Simulation summary

With r²SCAN, we obtain for Ti substituting for Al at the coincidence interface of Al-terminated θ-CuAl2(001) with TiN(001) (one solute atom per 0.72 nm², matched at 1:4 surface cells, rotated by 0°, TiN strained by 0.3% and 0.3%) (remark: not checked against measurements; an idealized interface, with no sites tried inside the TiN) a segregation energy from a substitutional site in bulk CuAl2 (negative if bound) (most stable site) of -0.04 eV. With r²SCAN, we obtain for Si in place of Cu at the metastable CSL interface of Al-terminated θ-CuAl₂ (001) and N-terminated TaN (0001) in the WC structure type (area per solute 1.08 nm², supercell with 3:15 surface cells, rotation angle 15°, in-plane strains in TaN of 0.1% and -3.7%) (remark: not checked against measurements; an idealized interface, with no sites tried inside the TaN; the clean interface may be only metastable; a lower structure may exist) a segregation energy from a substitutional site in bulk CuAl2 (negative if bound) (most stable site) of -0.48 eV.